Simulation summary

ordered Mg0.25Cd0.75Te (Amm2)
functional: r²SCAN
remark: without LO-TO splitting
highest-frequency Γ mode without LO–TO splitting: 249 cm^-1

Cu2YSi (P63/mmc)
functional: GGA-PBEsol
mean atomic volume: 16.1 A^3/atom

ZnCdSeTe (R3m)
functional: rMS-RPBEl
mean atomic volume: 29.3 A^3/atom

Sr2SnPbO6 (Cm)
functional: GGA-PBEsol
speed of sound (shear waves, polycrystal): 2.137 km/s
elastic Debye temperature θD: 287.1 K